PBE run on Al3As2Sb (P3m1) finished: formation energy from the elements = -0.3 eV/atom
PBEsol run on SrLa2Hf3O9 (P-3m1) finished: ρ = 8.415 g/cm3, average nearest-neighbor distance ⟨d_NN⟩ = 2.189 Å, lattice parameter a = 5.828 Å, unit cell dimension c = 7.010 Å, average of the 6 shortest interatomic distances from the Hf site = 2.049 Å
revPBE run on alpha-quartz germania (P3221), +3% (0001) biaxial strain, out-of-plane dimension fixed (remark: doubtful) finished: hole conductivity effective mass (directional harmonic mean) = 3.763 mₑ
revPBE run on NbFe6Ge6 (P6/mmm), spins ferromagnetic finished: magnetization M = 1.0 μB per atom
PBEsol run on BaSrZr2O6 (Pmm2), +3% uniaxial strain along [001] finished: longest O–X distance (X = first-shell neighbor) = 2.275 Å, average Poisson strain = -0.736 %
PBE run on PdFe3 (C2/m), on the lattice of MnFe3 finished: N(E) within ~0.4 eV of E_F = 1.377 states/eV per atom, largest on-site spin moment = 1.595 μB
PBE run on Mg2ZnO3 (P-3m1), -3% [0001] uniaxial strain finished: E(ε) − E(0) = 7.959 meV/atom, uniaxial tensile stress (negative in compression) = -8.408 GPa
r2SCAN+rVV10 run on MoRu2Al (Fm-3m) finished: bulk modulus B_0 = 268 GPa
rev-vdW-DF2 run on ordered MoS0.5Se1.5 (P3m1) finished: calculated E_g = 0.7 eV
PBEsol run on BaBr2 (P-62m), on the lattice of BaCl2 finished: G_Hill = 21.04 GPa, modulus of elasticity (Hill average) = 56.64 GPa, c11 = 90.07 GPa, c12 = 49.23 GPa, c13 = 50.62 GPa
PBE run on ordered Al0.25In0.75Sb (P-43m) finished: formation energy from the elements = -0.1 eV/atom
PBEsol run on κ-aluminum oxide, +2% (001) biaxial strain, out-of-plane dimension fixed finished: E(ε) − E(0) = 11.31 meV/atom, mean in-plane normal stress in the tension-positive convention = 9.600 GPa